Simulation summary

MgHfPtZn (P4$_2$/mmc)
functional: PET-OMat-S (machine-learned potential)
mean atomic volume: 17.3 Å3/atom

CsBiSe2 (R3m)
functional: HSE06
theoretical minimum direct band gap: 1.976 eV
Voigt–Reuss–Hill shear modulus: 17.78 GPa
modulus of elasticity (Hill average): 45.25 GPa
elastic tensor component C$_{11}$: 55.90 GPa
elastic tensor component C$_{12}$: 20.96 GPa
elastic tensor component C$_{13}$: 20.42 GPa

Ti$_3$IrPt$_2$Si$_3$ (P3m1)
functional: MACE-MPA-0 (machine-learned potential)
elastic tensor component C$_{44}$: 27.02 GPa
VRH Poisson's ratio: 0.387
longitudinal sound velocity v$_l$ (polycrystalline): 4.584 km s⁻¹
isotropic aggregate V$_S$: 1.970 km s⁻¹
Θ$_D$ (elastic): 256.4 K

AuSnSb (P2$_1$3), +3% biaxial strain in the (001) plane
functional: revTPSS
theoretical bandgap: 0.00 eV